Compound  Space group  Method  Result
Tl(NH<sub>3</sub>)<sub>2</sub>F  C2/c  r²SCAN with spin–orbit coupling  spin-orbit-induced spin splitting in the valence band 0.00 meV; valence-band spin-splitting constant 0.00 eV Å; spin splitting Δ<sub>CB</sub> 0.00 meV; spin-splitting parameter α of the conduction band 0.00 eV Å
Sc2PdPtSb2  Pm  r²SCAN with spin–orbit coupling  spin-orbit-induced spin splitting in the valence band 0.00 meV; spin splitting Δ<sub>CB</sub> 7 meV; spin-splitting parameter α of the conduction band 0.16 eV Å
Cs<sub>6</sub>Br<sub>3</sub>ClF<sub>2</sub>  C2/m  r²SCAN with spin–orbit coupling  spin-orbit-induced spin splitting in the valence band 0.00 meV; valence-band spin-splitting constant 0.00 eV Å; spin splitting Δ<sub>CB</sub> 0.00 meV; spin-splitting parameter α of the conduction band 0.00 eV Å
CuScOTe  P4/nmm  r²SCAN with spin–orbit coupling  spin-orbit-induced spin splitting in the valence band 0.00 meV; valence-band spin-splitting constant 0.00 eV Å; spin splitting Δ<sub>CB</sub> 0.00 meV; spin-splitting parameter α of the conduction band 0.00 eV Å
C<sub>9</sub>H<sub>11</sub>Cl<sub>3</sub>N<sub>2</sub>O<sub>5</sub>  P-1  r²SCAN with spin–orbit coupling  spin-orbit-induced spin splitting in the valence band 0.00 meV; valence-band spin-splitting constant 0.00 eV Å; spin splitting Δ<sub>CB</sub> 0.00 meV; spin-splitting parameter α of the conduction band 0.00 eV Å
TlV<sub>3</sub>O<sub>6</sub>(SeO<sub>3</sub>)<sub>2</sub>  P6<sub>3</sub>  r²SCAN with spin–orbit coupling  spin-orbit-induced spin splitting in the valence band 0.00 meV; spin splitting Δ<sub>CB</sub> 11 meV; spin-splitting parameter α of the conduction band 0.06 eV Å
C<sub>10</sub>H<sub>10</sub>N<sub>2</sub>O<sub>2</sub>S  Cc  r²SCAN with spin–orbit coupling  spin-orbit-induced spin splitting in the valence band 0.00 meV; spin splitting Δ<sub>CB</sub> 0.00 meV
C<sub>21</sub>H<sub>15</sub>NO<sub>3</sub>  P-1  r²SCAN with spin–orbit coupling  spin-orbit-induced spin splitting in the valence band 0.00 meV; valence-band spin-splitting constant 0.00 eV Å; spin splitting Δ<sub>CB</sub> 0.00 meV; spin-splitting parameter α of the conduction band 0.00 eV Å
IrSeBr  P3m1  r²SCAN with spin–orbit coupling  spin-orbit-induced spin splitting in the valence band 270 meV; spin splitting Δ<sub>CB</sub> 220 meV
Sr4RhNbO8  Cmmm  r²SCAN with spin–orbit coupling  spin-orbit-induced spin splitting in the valence band 0.00 meV; valence-band spin-splitting constant 0.00 eV Å; spin splitting Δ<sub>CB</sub> 0.00 meV; spin-splitting parameter α of the conduction band 0.00 eV Å
Ac3Nb2N5S2  I4/mmm  r²SCAN with spin–orbit coupling  spin-orbit-induced spin splitting in the valence band 0.00 meV; valence-band spin-splitting constant 0.00 eV Å; spin splitting Δ<sub>CB</sub> 0.00 meV; spin-splitting parameter α of the conduction band 0.00 eV Å
C19H14Cl2O2  P-1  r²SCAN with spin–orbit coupling  spin-orbit-induced spin splitting in the valence band 0.00 meV; valence-band spin-splitting constant 0.00 eV Å; spin splitting Δ<sub>CB</sub> 0.00 meV; spin-splitting parameter α of the conduction band 0.00 eV Å
W<sub>2</sub>MoSe<sub>4</sub>S<sub>2</sub>  P3m1  r²SCAN with spin–orbit coupling  spin-orbit-induced spin splitting in the valence band 26 meV; spin splitting Δ<sub>CB</sub> 3 meV
Li<sub>14</sub>P<sub>2</sub>O<sub>3</sub>N<sub>6</sub>  P-3  r²SCAN with spin–orbit coupling  spin-orbit-induced spin splitting in the valence band 0.00 meV; valence-band spin-splitting constant 0.00 eV Å; spin splitting Δ<sub>CB</sub> 0.00 meV; spin-splitting parameter α of the conduction band 0.00 eV Å
RbKZrO3  C2/c  r²SCAN with spin–orbit coupling  spin-orbit-induced spin splitting in the valence band 0.00 meV; valence-band spin-splitting constant 0.00 eV Å; spin splitting Δ<sub>CB</sub> 0.00 meV; spin-splitting parameter α of the conduction band 0.00 eV Å
C12H8CuIN4  P-1  r²SCAN with spin–orbit coupling  spin-orbit-induced spin splitting in the valence band 0.00 meV; valence-band spin-splitting constant 0.00 eV Å; spin splitting Δ<sub>CB</sub> 0.00 meV; spin-splitting parameter α of the conduction band 0.00 eV Å
K<sub>3</sub>AgSn<sub>3</sub>Se<sub>8</sub>  P4/nbm  r²SCAN with spin–orbit coupling  spin-orbit-induced spin splitting in the valence band 0.00 meV; valence-band spin-splitting constant 0.00 eV Å; spin splitting Δ<sub>CB</sub> 0.00 meV; spin-splitting parameter α of the conduction band 0.00 eV Å
C<sub>16</sub>H<sub>16</sub>Se<sub>2</sub>  P2<sub>1</sub>/c  r²SCAN with spin–orbit coupling  spin-orbit-induced spin splitting in the valence band 0.00 meV; valence-band spin-splitting constant 0.00 eV Å; spin splitting Δ<sub>CB</sub> 0.00 meV; spin-splitting parameter α of the conduction band 0.00 eV Å
K2CaV2O7  P-1  r²SCAN with spin–orbit coupling  spin-orbit-induced spin splitting in the valence band 0.00 meV; valence-band spin-splitting constant 0.00 eV Å; spin splitting Δ<sub>CB</sub> 0.00 meV; spin-splitting parameter α of the conduction band 0.00 eV Å
36H-silicon carbide  -  r²SCAN with spin–orbit coupling  spin-orbit-induced spin splitting in the valence band 0.00 meV; spin splitting Δ<sub>CB</sub> 0.00 meV
RbBeGaBr4  P21/m  r²SCAN with spin–orbit coupling  spin-orbit-induced spin splitting in the valence band 0.00 meV; valence-band spin-splitting constant 0.00 eV Å; spin splitting Δ<sub>CB</sub> 0.00 meV; spin-splitting parameter α of the conduction band 0.00 eV Å
BiCuW<sub>2</sub>O<sub>8</sub>  P-1  r²SCAN with spin–orbit coupling  spin-orbit-induced spin splitting in the valence band 0.00 meV; valence-band spin-splitting constant 0.00 eV Å; spin splitting Δ<sub>CB</sub> 0.00 meV; spin-splitting parameter α of the conduction band 0.00 eV Å
CsPbScI<sub>6</sub>  P312  r²SCAN with spin–orbit coupling  spin-orbit-induced spin splitting in the valence band 180 meV; spin splitting Δ<sub>CB</sub> 85 meV
Li3TeSe3Cl  R3m  r²SCAN with spin–orbit coupling  spin-orbit-induced spin splitting in the valence band 0.00 meV; valence-band spin-splitting constant 0.08 eV Å; spin splitting Δ<sub>CB</sub> 9 meV